Simulation summary

## lanthanum heptatantalate (space group P-6c2)
r2SCAN results
phonon cutoff frequency: 991 cm⁻¹
phonon band center: 375 cm⁻¹
Debye temperature θD from the average phonon frequency: 719 K
largest phonon DOS gap: 45 cm⁻¹
ZPVE: 69.7 meV atom⁻¹
constant-volume specific heat (Cv, 298 K): 0.295 J/(g K)

## AgGaS2 (space group Pna21)
r2SCAN results
remark: signs depend on the cell's orientation
piezoelectric tensor component e15: 0.15 C m⁻²
piezoelectric tensor component e24: 0.16 C m⁻²
piezoelectric tensor component e31: 0.20 C m⁻²
piezoelectric tensor component e32: 0.17 C m⁻²
piezoelectric tensor component e33: -0.30 C m⁻²

## HfZrC2 (space group P4/mmm)
r2SCAN results
phonon contribution to the Helmholtz free energy (T = 50 K): 68 meV atom⁻¹
phonon contribution to the Helmholtz free energy (T = 100 K): 67 meV atom⁻¹
phonon contribution to the Helmholtz free energy (T = 200 K): 59 meV atom⁻¹
phonon contribution to the Helmholtz free energy (T = 298 K): 43 meV atom⁻¹
phonon contribution to the Helmholtz free energy (T = 600 K): -39 meV atom⁻¹
phonon contribution to the Helmholtz free energy (T = 1000 K): -204 meV atom⁻¹

## CuTaO3F (space group P-1), at 600 K
r2SCAN results
cutoff frequency for 50% of the phonon heat transport in 100 nm grains: 72 cm⁻¹
cutoff frequency for 90% of the phonon heat transport in 100 nm grains: 332 cm⁻¹